Calculated properties

We ran Stillinger-Weber (force field) on ordered CdS0.5Se0.5 (space group No. 156) (+0.5% biaxial strain in the (0001) plane) and found that its cell volume per atom is 26 Å³/atom.